With optB88-vdW on rev-vdW-DF2 geometries, we obtain for an ordered monolayer of the thiol C6H6S (R-SH → RS* + ½ H2, R = phenyl) on clean tungsten (110) surface (1-molecule cell, 3.54 molecules/nm²) (remark: this kind of calculation missed its lab check; such changes were mostly too negative; noisy by about 0.05 eV) a work function shift relative to the uncoated surface of -1.37 eV. Calculations on the fifth transition state in the aqueous cleavage of the Si-N bond of Si(NH2)2F-NHSiH3 (a cluster model of silicon nitride) by HF2⁻ (3 further explicit waters, etchant at 1 mol/L, associative path; at this point: Si-N breaks) with ωB97M-V/SMD//B3LYP-D4 yield a WBI of the Si–N bond to the leaving group of 0.18, a central Si atomic charge (IAO) of 1.88 e and a charge of the departing N atom in the intrinsic atomic orbital basis of -0.97 e. Calculations on interstitial H near the interface of monoclinic ZrO2(001) on amorphous SiO2 (0.9 Å into the amorphous SiO2 from interface 1, bonded to 1 O at charge +1, bonded to 1 Si at charge -1) with HSE (remark: one site in one model) yield a spin-only total magnetic moment of the supercell, charge state -1 of 0.00 μB, a d$_{min}$ of the H atom (bond to Si, q = -1) of 1.464 Å and an IAO atomic charge of H for the defect in charge state -1 of -0.20 e. Calculations on sulfur incorporated on the phosphorus sublattice (S$_{P}$) in zinc-blende indium phosphide (space group F-43m) (charge +1, atom: P with 4 In at 2.54 to 2.58 Å, 4.2 Å from the defect) with PBEsol ΔSCF on r²SCAN geometries (remark: such values missed their lab check, which had only other elements; one k-point can split like atoms by about 0.3 eV) yield a P 2p XPS chemical shift relative to the defect-free host of 0.27 eV.